First-principles data

| Crystal | Symmetry | Functional | net magnetic moment μ [μB per atom] |
|---|---|---|---|
| Bi3Se4 | R-3m | vdW-DF-cx | 0.00 |
| AcRh2Ga2 | P4/nmm | r²SCAN | 0.00 |